Computed values

r²SCAN run on Ca-Cu-Ga compound Ca3Cu8Ga (#160) finished: average Bader volume per Ca atom = 12.9 Å3, average Bader volume per Cu atom = 16.5 Å3, average Bader volume per Ga atom = 19.7 Å3
r²SCAN run on La-Mg-Ag compound La3Mg9Ag2 (#71) finished: optical reflectivity R at 450 nm = 58 %, optical reflectivity R at 550 nm = 68 %, optical reflectivity R at 633 nm = 68 %, optical reflectivity R at 650 nm = 68 %